1. In2Ga3AsN4 [P1, #1], +0.8% strain applied along the [001] axis: PET-MAD-S 1.6 (machine-learned potential) strain-induced change in total energy 0.510 meV/atom, axial stress under uniaxial loading (tensile positive) 1.425 GPa
2. Mg3Sb2P4 [P-43m, #215], ε_biax = +3.6% in the (001) plane: DFT-r2SCAN (remark: doubtful) strain-induced change in total energy 12.82 meV/atom
3. ordered SnPtS3.5Se0.5 [Cm, #8], -1.5% strain applied along the [100] axis: SevenNet-l3i5+D3(BJ) (machine-learned potential) strain-induced change in total energy 0.424 meV/atom, axial stress under uniaxial loading (tensile positive) -0.458 GPa
4. PdNiSi2 [Pmc2_1, #26], ε_biax = +1% in the (100) plane: MACE-MPA-0 (machine-learned potential) strain-induced change in total energy 1.333 meV/atom, mean in-plane normal stress in the tension-positive convention 1.604 GPa
5. Hf2ZrTiSi4 [Pm], -0.8% biaxial strain in the (010) plane: PET-OMAD-S (machine-learned potential) strain-induced change in total energy 1.771 meV/atom, mean in-plane normal stress in the tension-positive convention -2.205 GPa
6. CaSnSe2 [R-3m], +2.25% biaxial strain in the (11-20) plane: SevenNet-l3i5 (machine-learned potential) strain-induced change in total energy 6.586 meV/atom, mean in-plane normal stress in the tension-positive convention 1.650 GPa
7. CdScInO4 [R3m, #160], -1.5% strain applied along the [0001] axis: SevenNet-0 (machine-learned potential) strain-induced change in total energy 1.512 meV/atom, axial stress under uniaxial loading (tensile positive) -2.263 GPa
8. Si [C2/m, #12], ε_biax = +0.8% in the (001) plane: PET-OMat-S (machine-learned potential) strain-induced change in total energy 1.300 meV/atom, mean in-plane normal stress in the tension-positive convention 1.201 GPa
9. HfZr2VN4 [P4mm, #99], ε_biax = +2% in the (001) plane: MACE-MPA-0 (machine-learned potential) strain-induced change in total energy 13.00 meV/atom, mean in-plane normal stress in the tension-positive convention 8.734 GPa
10. GeBi2Te4, 2D slab, +2% in-plane biaxial strain: PET-OMat-S (machine-learned potential) strain-induced change in total energy 4.288 meV/atom, average in-plane stress (tensile positive) 1.439 N/m
11. ordered Sn0.25Si0.25Ge0.5 [P-4m2, #115], ε_biax = -0.75% in the (100) plane: GFN1-xTB (tight binding) strain-induced change in total energy 1.028 meV/atom, mean in-plane normal stress in the tension-positive convention -0.884 GPa
12. VNbO4 [Pmmm, #47], biaxially strained by +1.5% in the (001) plane, cell otherwise fixed: SevenNet-l3i5 (machine-learned potential) strain-induced change in total energy 7.579 meV/atom, mean in-plane normal stress in the tension-positive convention 6.676 GPa
13. wurtzite ZnTe [P6_3mc, #186], ε_biax = -0.5% in the (0001) plane: Stillinger-Weber (force field) strain-induced change in total energy 0.380 meV/atom, mean in-plane normal stress in the tension-positive convention -0.429 GPa
14. ordered Sn1.5Ge0.5C [P6_3mc, #186], ε_biax = -0.75% in the (0001) plane: PET-OMat-S (machine-learned potential) strain-induced change in total energy 0.664 meV/atom, mean in-plane normal stress in the tension-positive convention -0.671 GPa
15. orthorhombic-II HfO2, ε_biax = +1% in the (010) plane: DFT (LDA) strain-induced change in total energy 3.117 meV/atom, mean in-plane normal stress in the tension-positive convention 5.244 GPa
16. ZrTi6N7 [C2/m, #12], ε_biax = -1.6% in the (001) plane: PET-OMAD-S (machine-learned potential) strain-induced change in total energy 7.532 meV/atom, mean in-plane normal stress in the tension-positive convention -7.933 GPa
17. SiO2 [P6_222, #180], ε_biax = -1% in the (0001) plane: PET-MAD-S 1.6 (machine-learned potential) strain-induced change in total energy 1.216 meV/atom, mean in-plane normal stress in the tension-positive convention -1.423 GPa
18. beta-K2SO4-type Ba2SiO4, biaxially strained by +1.5% in the (010) plane, cell otherwise fixed: rigid-ion Morse (force field) strain-induced change in total energy 3.569 meV/atom, mean in-plane normal stress in the tension-positive convention 2.207 GPa
19. GaAl2B2N5 [Cm, #8], +2% strain along the [001] axis, no transverse cell relaxation: SevenNet-l3i5 (machine-learned potential) strain-induced change in total energy 4.220 meV/atom, axial stress under uniaxial loading (tensile positive) 7.629 GPa
20. BaPbSn2O6 [P4/mmm, #123], +0.8% strain applied along the [110] axis: r²SCAN+rVV10 strain-induced change in total energy 0.611 meV/atom, axial stress under uniaxial loading (tensile positive) 2.008 GPa
21. Ga3AlP3As [Cm], +3% biaxial strain in the (001) plane: GFN1-xTB (tight binding) strain-induced change in total energy 13.96 meV/atom, mean in-plane normal stress in the tension-positive convention 3.226 GPa
22. C, 2D slab, uniaxially strained by +1.5% along a shortest lattice vector: PET-MAD-S 1.6 (machine-learned potential) strain-induced change in total energy 5.261 meV/atom, uniaxial membrane stress (negative in compression) 4.256 N/m
23. ordered Mg0.5Zn0.5SnO3 [R3, #146], ε_biax = -2.4% in the (0001) plane: rigid-ion Morse (force field) strain-induced change in total energy 14.67 meV/atom, mean in-plane normal stress in the tension-positive convention -8.880 GPa
24. PtNiGe2 [Pmn2_1, #31], ε_biax = -1% in the (001) plane: PET-OMat-S (machine-learned potential) strain-induced change in total energy 1.745 meV/atom, mean in-plane normal stress in the tension-positive convention -1.842 GPa